First-principles data

C on Si's site next to N on C's site in 4H-SiC (P63mc) (4H polytype, charge -1, Cs symmetry, atom: the defect's N, with 3 Si as neighbours) was studied in r2SCAN, where its single-atom (Einstein) wavenumber (stiffest axis, with all other atoms held) equals 765 cm-1, its single-atom (Einstein) wavenumber (middle axis, with all other atoms held) equals 758 cm-1 and its single-atom (Einstein) wavenumber (softest axis, with all other atoms held) equals 459 cm-1.

Within r2SCAN, a B–vacancy defect pair (BAl–VN) in w-AlN (charge +2, Cs symmetry, atom: the defect's B, with 3 N as neighbours) is found to have a single-atom (Einstein) wavenumber (stiffest axis, with all other atoms held) of 816 cm-1, a single-atom (Einstein) wavenumber (middle axis, with all other atoms held) of 809 cm-1 and a single-atom (Einstein) wavenumber (softest axis, with all other atoms held) of 660 cm-1.